DFT results

HfSiO4 glass, reaction Si-O + HBr → Si-Br + H-O of one molecule with one Si-O bond, one representative bond, r = 1.63 Å, attacked atom Si (neighbors O ×4), leaving atom O (neighbors Si ×1, Hf ×1, bond angle 137°) by r2SCAN+rVV10 (remark: a learned potential made the glass; other bonds change too; the molecule splits at another bond first) => zero-point correction to the reaction energy (from the free gas and the empty glass) 0.15 eV
SrTiO3 glass, reaction Ti-O + HF → Ti-F + H-O of one molecule with one Ti-O bond, at one 1.79 Å bond of the attacked TiO5 unit, selected for low transition-state energy, the leaving O bound to 2 Ti and 1 Sr at 106° and 157° from the bond by r2SCAN+rVV10 (remark: a learned potential made the glass; other bonds change too; the molecule falls apart with no barrier; the attacked bond doesn't fully break) => zero-point correction to the reaction energy (from the free gas and the empty glass) 0.10 eV